First-principles data

Within r2SCAN-D4//ωB97X-D3(BJ), the gas-phase dissociative ionization e⁻ + TiCp2Me2 → TiCp2Me⁺ + CH3 + 2 e⁻ (remark: not checked against measurements) is found to have a thermochemical reaction threshold ΔE(0 K) of 7.85 eV.
Within r2SCAN+rVV10//rev-vdW-DF2, HCHO on the Si-terminated C49-TiSi2(021) surface (a < c < b) (remark: the same calculation in rev-vdW-DF2 missed its lab check on binding energies; the surface itself rearranges) is found to have a Gibbs free energy change on adsorption (harmonic) at 200 °C and 10 Pa of -0.76 eV, a Gibbs free energy change on adsorption (harmonic) at 300 °C and 10 Pa of -0.50 eV and a Gibbs free energy change on adsorption (harmonic) at 400 °C and 10 Pa of -0.23 eV.
Within DFT (r2SCAN), the Zn_Cu-C_i pair in Cu (copper) (space group Fm-3m) (separated by 3.14 Å, 3 host atoms adjacent to both, 6 Cu around C, 108-site supercell) is found to have a shortest carbon-copper distance of 1.90 Å.
An In atom (bonded to 6 O at 2.12 to 2.51 Å) in amorphous indium gallium zinc oxide with an atomic ratio of In:Ga:Zn = 5:1:3 (defect-free, melt-quenched sample 2) was studied in HSE06 on r2SCAN geometries (remark: such values missed their lab check, which had only other elements; a learned potential made the glass), where its ¹¹⁵In nuclear quadrupole coupling constant (C_Q) equals -111 MHz.
(diisopropylamino)silane adsorbed on clean W(110) (1.13 nm² periodic slab, gas held at 10 Pa) was studied in transition-state theory on r2SCAN+rVV10, where its log10 of the equilibrium fractional coverage by the intact molecule at 250 °C, ignoring reactions equals 0.0.
Within PBEsol + Landauer transport, substitutional Rh on the Al site at the 52.2° Σ75 (3 -4 0)/(2 -11 10) asymmetric grain boundary in CsCl-type RhAl (most favorable arrangement found at an antisite density of 3.01 nm⁻²) (remark: the same calculation in r2SCAN missed its lab check on pure metals' clean boundaries; includes any change in the boundary's own structure) is found to have a solute-induced increase in specific grain boundary resistance of -0.32 fΩ m².
Within PBEsol on HSE06 geometries, a Zn_Al center in sapphire (aluminium oxide) (net charge +1, spin quantum number 1, approx. C3 local symmetry) (remark: such values missed their lab check; not corrected for spin contamination) is found to have a spin-spin contribution to the zero-field splitting D of -241 MHz and an absolute value of the rhombic ZFS parameter E (spin-spin part) of 0.00 MHz.
the aqueous oxidation of the Ge-H bond of GeH(GeH3)2-H (a cluster model of germanium) by H2O2 with HCl (3 extra waters included explicitly, relative to the preassociated etchant at 1 M, single-step oxidation path) was studied in ωB97M-V/SMD//B3LYP-D4 (remark: this method missed its lab check), where its electronic energy of the reactant complex relative to the isolated reactants equals -25.0 kJ/mol, its electronic energy of the transition state relative to the separated reactants (Ge-O forms, H-O forms, Ge-H breaks and O-O breaks) equals 83.1 kJ/mol and its electronic energy of the post-reactive complex measured from the reactants at infinite separation equals -412.6 kJ/mol.
the gas-phase dissociative ionization e⁻ + AlMe(OSiMe3) → AlMe⁺ + OSiMe3 + 2 e⁻ was studied in PBE0-D3(BJ)//ωB97X-D3(BJ) (remark: not checked against measurements), where its thermochemical reaction threshold ΔE(0 K) equals 11.84 eV.
Within DD-PBE0 on HSE06 geometries, a vacancy of In in bixbyite In2O3 (space group Ia-3) (charge +1, spin 1, on the In site with 6 O at a mean 2.19 Å, about C1 symmetry, nucleus: In with 5 O at 2.10 to 2.19 Å, 4.58 Å from the atom with the most spin, mean of 2 alike) (remark: a lower, rearranged state exists; the state is in doubt; the isotropic part lacks core polarization) is found to have an A_iso(¹¹⁵In) of -14.4 MHz and an anisotropic ¹¹⁵In hyperfine interaction constant b (A∥ = a + 2b) of 0.36 MHz.
wurtzite AlN with Zn on 8.33% of the cation sites and Zr on 8.33% of the cation sites ((0001) film at +2% biaxial strain, one quasi-random Al40Zn4Zr4N48 cell, single domain) was studied in DFT-PBEsol (remark: not checked against measurements), where its piezoelectric tensor element e33 equals 2.38 C/m², its piezoelectric tensor element e31 equals -0.58 C/m², its piezoelectric tensor element e15 equals -0.21 C/m² and its clamped-film piezoelectric coefficient e31,f equals -1.68 C/m².
molecular O2 trapped interstitially in an amorphous In/Ga/Zn oxide, In:Ga:Zn = 3:2:1 (site: beside a void, species at charge 0: triplet O2, metal bonds: In at 2.50 Å for one O, none for the other O) was studied in DFT (r2SCAN) (remark: a learned potential made the glass; not checked against measurements, and a related check on crystals missed; one site in one model), where its U_eff equals 0.65 eV.
the gas-phase reaction e + Zr(SiCl3)Cl3 → Zr(SiCl3)Cl2⁺ + Cl + 2e with rearrangement of the fragment ion was studied in ωB97M-V//ωB97X-D3(BJ) (remark: not checked against measurements), where its thermochemical reaction threshold ΔE(0 K) equals 11.43 eV.
Within DD-PBE0, the F_O defect in a-In-Ga-Zn-O with a cation ratio of In:Ga:Zn = 2:1:1 (averaged across sites) (remark: a learned potential made the glass; not checked against measurements) is found to have an energy of reaction of ½F2 with the oxygen vacancy of charge 0 to give a filled site of charge +1 (Fermi level at the bottom of the conduction band, negative if energetically favourable) of -4.09 eV and an energy of reaction of ½F2 with the oxygen vacancy of charge +2 to give a filled site of charge +1 (Fermi level at the bottom of the conduction band, negative if energetically favourable) of -4.90 eV.
Within r2SCAN with semicore states, a Ga atom (bonded to 4 O at 1.78 to 1.91 Å) in amorphous In-Ga oxide (In:Ga = 3:1) (defect-free, quenched sample 2) (remark: such values missed their lab check; a learned potential made the glass) is found to have a ⁷¹Ga quadrupolar coupling constant C_Q of -20.5 MHz.
Within PBEsol (partly with r2SCAN force constants) + T-matrix and Boltzmann transport, an In_Si center in 4H-silicon carbide (space group P6_3mc) (4H structure, h site of the Si sublattice, defect charge -1, 1 × 10^20 defects per cm³, scattering by free carriers omitted) (remark: the same calculation in r2SCAN missed its lab check on dopants that give free carriers; the defect's scattering is probably a little low; from a small supercell, whose images affect the defect strongly) is found to have an average phonon-defect relaxation rate 1/τ at 2 THz, force-constant change only of 0.038 ns⁻¹, an average phonon-defect relaxation rate 1/τ at 3 THz, force-constant change only of 0.22 ns⁻¹, an average phonon-defect relaxation rate 1/τ at 4 THz, force-constant change only of 0.93 ns⁻¹, an average phonon-defect relaxation rate 1/τ at 6 THz, force-constant change only of 15 ns⁻¹, an average phonon-defect relaxation rate 1/τ at 8 THz, force-constant change only of 85 ns⁻¹ and an average phonon-defect relaxation rate 1/τ at 12 THz, force-constant change only of 36 ns⁻¹.
Within r2SCAN+rVV10, the etch step (*Si)SiH2(OH) + HCl(g) → *SiH + SiH2Cl(OH)(g) (HCl breaking the last Si-Si back bond) on Si(111) with a single hydrogen atom chemisorbed on each first-layer silicon atom (1.15 nm² supercell) is found to have a change in surface-normal dipole per cell at the TS vs. the pre-reaction surface (outward positive) of -0.16 e Å, a Hirshfeld charge on the reacting Cl atom at the transition state of -0.20 e, a Hirshfeld charge on the reacting H atom at the transition state of -0.02 e and a Δμ per cell along the outward normal (final minus initial surface, any gaseous product removed) of 0.12 e Å.
CH3CHCH2 on Ni-terminated δ-Ni2Si(100), axes b < a < c was studied in rev-vdW-DF2, where its minimum bond length from adsorbed-species carbon to surface nickel equals 2.06 Å, its r_max(C–H), adsorbate-internal bonds equals 1.10 Å and its length of the longest C-C bond within the adsorbed species equals 1.50 Å.
Nb in place of one Ir atom 4.4 Å below the Ir(111) surface was studied in BEEF-vdW on rescaled rev-vdW-DF2 geometries (remark: the same calculation in rev-vdW-DF2 missed its lab check on pure metals), where its substitutional energy of Nb at the Ir site (μ_Nb and μ_Ir from the pure solids) equals -2.04 eV.
A Se_O center in monoclinic zirconium oxide (space group P2_1/c) (charge 0, on the O site with 3 Zr at 2.05 to 2.16 Å, atom: O with 4 Zr at 2.08 to 2.28 Å, 4.4 Å from the defect) was studied in DFT (r2SCAN), where its ground-state q_Bader(O) equals -1.34 e and its shift in the QTAIM atomic charge of O from its value in the defect-free crystal equals 0.02 e.
the gas-phase dissociative ionization e⁻ + GeF4(OMe2) → GeF3(OMe2) + F⁺ + 2 e⁻ was studied in ωB97M-V//ωB97X-D3(BJ) (remark: not checked against measurements), where its thermochemical reaction threshold ΔE(0 K) equals 22.62 eV.
a-In-Sn-Zn-O with an In:Sn:Zn atomic ratio of 1:1:1 was studied in TASK (remark: a learned potential made the glass; not checked against measurements), where its mean m_e* equals 0.259 mₑ.
Within scalar-relativistic CCSD(T), a free pair of neutral iodine and gold atoms (lowest electronic state found, unrestricted calculation) (remark: unlike r2SCAN's) is found to have a number of excess majority-spin electrons at a distance of 0.6 Å of 2, a number of excess majority-spin electrons at a distance of 0.7 Å of 2 and a number of excess majority-spin electrons at a distance of 0.9 Å of 2.
The (Ge_Si + P_Si) complex in α-quartz silicon dioxide (charge 0, spin 1/2, about C1 symmetry, nucleus: O with 1 Si at 1.60 Å and 1 Ge at 1.78 Å, 1.78 Å from the atom with the most spin, the lower in isotropic coupling's size of 2 such) was studied in hybrid DFT (HSE06) (remark: this charge is never the stable one), where its isotropic ¹⁷O HFCC equals -66.7 MHz, its ¹⁷O anisotropic hfi parameter (A∥ − a)/2 equals -7.55 MHz, its ¹⁷O quadrupolar coupling constant C_Q equals -6.11 MHz, its electric field gradient asymmetry parameter equals 0.31, its N↑ − N↓ in the atom's Voronoi cell equals 0.046 electrons and its atomic s spin population ρ_s (PAW sphere) equals 0.007 electrons.
Ge(100)-(2×1) with one H on each dimer atom and adsorbed B2H6 (not dissociated, surface concentration 0.78E14 cm-2) was studied in r2SCAN+rVV10 (remark: not checked against measurements), where its electronic adsorption energy ΔE_ads, exothermic negative equals -0.20 eV.
SrTiO3 perovskite ((110) film clamped to the lattice of SrRuO3, space group Cc, pseudocubic axes a ≤ b, single domain at 0 K and fixed strain) was studied in DFT-PBEsol (remark: the same calculation in r2SCAN+rVV10 missed its lab check; a very soft mode makes the permittivity uncertain normal to the film; functionals disagree over twofold along one direction; functionals disagree on how polar it is; the cell is polar, so this may be a frozen ferroelectric's response; omits the quantum motion that keeps real SrTiO3 non-polar), where its average static permittivity ⟨ε_s⟩ equals 229, its static dielectric constant perpendicular to the film equals 199, its static k-value in the a direction equals 240, its total (electronic + ionic) dielectric constant along b equals 240 and its ε_c(0) equals 208.
Within harmonic transition-state theory on rev-vdW-DF2, the reaction MoOCl4* → MoCl4* + O* on Si-terminated hexagonal MoSi2(10-11) (remark: this method missed its lab check on barriers; it probably has a faster way to split; only an estimate, as no saddle converged; further bonds break past the saddle) is found to have a log10(k_1/s⁻¹), forward step, T = 200 °C of 6.5, a log10(k_1/s⁻¹), forward step, T = 300 °C of 7.6, a log10(k_1/s⁻¹), forward step, T = 400 °C of 8.5 and a common logarithm of the reaction probability per molecule striking the surface from the gas at 300 °C of 0.0.
Within hybrid DFT (HSE06), Li2ZnSi (space group P6_3/mmc) (r²SCAN geometry) is found to have a resistivity–mean free path product for transport along a, constant-λ approximation of 36.3 ×10⁻¹⁶ Ω m², a ρ₀λ product along c (constant mean free path approximation) of 152 ×10⁻¹⁶ Ω m² and a ρλ product (constant mean free path, from the direction-averaged conductivity) of 48.6 ×10⁻¹⁶ Ω m².
The recoil ejection of GeH2 from the surface of Si0.5Ge0.5(100)-(2×1), with one H on each dimer atom, then modified (added HCl: 3.3 per nm²) (kick along the outward normal to the group GeH2 as a whole, which has 2 Ge-Ge bonds to the surface and whose Ge lies 3.37 Å below the highest atom, 1.22 nm² cell at 0 K, one trajectory after a recoil of 5.147 eV) was studied in r2SCAN molecular dynamics, where its sphere-integrated magnetic moment on the GeH2 fragment after 16.19 fs equals 0.00 μB, its sphere-integrated magnetic moment on the GeH2 fragment after 31.59 fs equals 0.00 μB, its sphere-integrated magnetic moment on the GeH2 fragment after 53.43 fs equals 0.00 μB, its sphere-integrated magnetic moment on the GeH2 fragment after 92.95 fs equals 0.00 μB, its sphere-integrated magnetic moment on the GeH2 fragment after 147.29 fs equals 0.00 μB and its sphere-integrated magnetic moment on the GeH2 fragment after 197.07 fs equals 0.00 μB.
V_O with added F near the a-HfO2/a-InGaZnO4 interface (0.0 Å into the a-HfO2 from interface 1) was studied in HISS (remark: one site in one model; shallow levels aren't counted; includes a wider rearrangement of the stack), where its charge state stable throughout the band gap of amorphous InGaZnO4 equals 1 e.
gaseous RhCl(PF3)2 was studied in PBE0-D3(BJ), where its electric dipole moment equals 2.61 D, its HOMO level equals -7.64 eV, its computed frontier orbital energy gap equals 4.22 eV, its ZPVE equals 61.2 kJ/mol, its entropy at 298 K and standard pressure equals 476 J/(mol K) and its harmonic wavenumber of the strongest infrared band equals 950 cm-1.
the reaction MoH2Cp2* + H* → MoHCp2* + H2* on Mo(111) was studied in rev-vdW-DF2 (remark: this method missed its lab check; the barrier may be far too high, as the path may not begin at the reactant's lowest pose), where its activation barrier from reactants adsorbed at infinite separation equals 1.34 eV.